According to SCAN+rVV10, Mn₄Al₃Si [P4/mmm, #123] (under biaxial strain of +1.5% in the (001) plane) has a total magnetic moment per atom of 1.06 μ_B/atom.